Simulation summary

Within r2SCAN+rVV10, quasi-harmonic to first order, Bi2Na3K3 (P-3m1) is found to have a r2SCAN thermal pressure coefficient at room temperature of 1.37 MPa/K, a r2SCAN Grüneisen parameter γ at room temperature of 1.24 and a r²SCAN orientation-averaged coefficient of linear thermal expansion at room temperature of 30.4 ppm/K.